rev-vdW-DF2//r2SCAN+rVV10 gives bis(acetylacetonato)dioxomolybdenum adsorbed on a full inhibitor layer of acetic acid (bound by AcOH + OH* → C2H3O2* + H2O; 5.4 per nm²) on amorphous Al2O3 surface with an OH density of 7.2 nm⁻² (surface cell area 1.11 nm²) (remark: not checked against measurements; crowded by its periodic images; one patch of a glass that a learned potential made; the reference layer relaxed to a lower form; the slab has a lower form) a molecular adsorption energy (negative if bound) of -0.79 eV.